Task: estimate the r²SCAN result for the zinc cadmium gallium oxide ZnCdGa2O5 in R3m (periodic 2/2 multilayer).
Answer: density 6.226 g/cm³, mean distance to the nearest neighbour 1.994 Å, lattice constant a 3.231 Å, lattice constant c 70.30 Å, mean distance from Cd to its 4 nearest neighbours 2.153 Å and mean distance from Zn to its 4 nearest neighbours 1.975 Å